DFT results

1. BaSrZrSnO6 in I4/mmm: r²SCAN (remark: doubtful: the cell and its end members may not have kept one structure) energy relative to the composition-weighted average of Ba2ZrSnO6 and Sr2ZrSnO6 in their P4/mmm forms 2.712 meV/atom